First-principles data

Within r²SCAN-D4//ωB97X-D3(BJ), the gas-phase dissociation TaO(OMe)2 → TaO(OMe) + OCH3 (remark: not checked against measurements) is found to have a bond dissociation energy at 0 K of 4.98 eV. The reaction [C5H14NSi]* + Ta(NMe2)5 → NMe2* + [C5H14NSi]Ta(NMe2)4* (Ta(NMe2)5 = pentakis(dimethylamido)tantalum) at a full inhibitor layer of (dimethylamino)trimethylsilane (bound by SiMe3(NMe2) → SiC5H14N* + ½ H2; 2.0 per nm²) on bare tungsten(110) (1.48 nm² cell) was studied in optB88-vdW//r²SCAN+rVV10 (remark: not checked against measurements; from a constrained structure, not a true saddle), where its transition-state energy (relative to the separated reactants) equals 3.69 eV and its activation barrier (from the adsorbed state) equals 4.54 eV. Within r²SCAN + transition-state theory with r²SCAN vibrations, Al3Nb (I4/mmm) (0.2 at.% excess Nb, D022 structure) (remark: this method missed its lab check on diffusion in compounds; leaves out a mechanism that could be faster; uses lower magnetic states in which it wasn't relaxed; a lower path may exist) is found to have a Arrhenius activation energy at 300 °C of the net-transport (not tracer) diffusivity of Nb (in the basal plane) of 2.71 eV, a log10 of the net-transport (not tracer) diffusivity of Nb in cm²/s at 100 °C (in the basal plane) of -40.7, a log10 of the net-transport (not tracer) diffusivity of Nb in cm²/s at 300 °C (in the basal plane) of -28.0, a log10 of the net-transport (not tracer) diffusivity of Nb in cm²/s at 400 °C (in the basal plane) of -24.4, a prefactor of the net-transport (not tracer) diffusivity of Nb (in the basal plane) of 7e-05 cm²/s and an activation volume of the net-transport (not tracer) diffusivity of Nb (in the basal plane) of 0.81 atomic volumes. Within ωB97M-V/SMD//B3LYP-D4, the aqueous cleavage of the Si-O bond of Si(OSiH3)(OH)2-OSiH3 (a cluster model of SiO2) by HF with HCl (3 further explicit waters, etchant at 1 mol/L, its parts already together, associative path) (remark: this method missed its lab check) is found to have a Gibbs energy barrier at 25 °C (largest rise from the reactants or any minimum reached first) of 58.9 kJ/mol and a log10 of the Eyring rate per bond in s⁻¹ (25 °C, 1 mol/L of preassociated etchant) of 2.5. An O atom (bonded to 1 In, 1 Ga and 1 Zn; 2.93 Å from the defect) at interstitial H (charge -1; as H on metal; nearest metals In at 1.9 Å, In at 2.0 Å, Zn at 3.3 Å, Zn at 3.3 Å and Ga at 3.3 Å) in non-crystalline InGaZnO4 was studied in HSE06 on r²SCAN geometries (remark: such values missed their lab check; a learned potential made the glass; usually not the lowest form at this charge), where its quadrupole coupling C_Q of ¹⁷O equals 5.48 MHz. The reaction O-H* + RuO4 → O-RuO3(OH)* at a full inhibitor layer of butylphosphonic acid (bound by BuPO3H2 + OH* → PC4H10O3* + H2O; 3.4 per nm²), less one molecule per cell, on amorphous SiO2 surface bearing 4.1 OH groups per nm² (1.45 nm² cell, gas at 10 Pa) was studied in transition-state theory on r²SCAN+rVV10 (remark: not checked against measurements; an unconfirmed saddle; one patch of a glass that a learned potential made; the slab has a lower form; with estimated vibrations), where its log10 of the prefactor of the reaction from the adsorbed state in s⁻¹ (250 °C) equals 11.2 and its log10 of the rate constant of the reaction from the adsorbed state in s⁻¹ (250 °C) equals -1.5. Si substituting for Ir at the metastable form of the coincidence interface of IrAl(110) with O-terminated α-quartz SiO2(0001) (one solute atom per 1.27 nm², matched at 10:6 surface cells, rotated by 0°, SiO2 strained by 1.4% and -0.6%) was studied in r2SCAN (remark: not checked against measurements; an idealized interface, with no sites tried inside the SiO2; the partner has distorted; the clean interface may be only metastable; the host has moments that may be an artifact; the fracture surfaces are metastable; the conductor would break within itself first; the bare oxygen-rich face may have a lower form), where its free-surface segregation energy from a substitutional site in bulk IrAl (negative if bound) (solute on the IrAl fracture surface) equals -5.79 eV. dissociative attachment of a free electron to an isolated TaCl molecule producing Ta and Cl⁻ was studied in PBE0-D3(BJ)//ωB97X-D3(BJ) (remark: not checked against measurements; a ground state's spin is unsure; an atom's spin-orbit lowering may be too small), where its thermochemical threshold energy at 0 K equals 0.81 eV.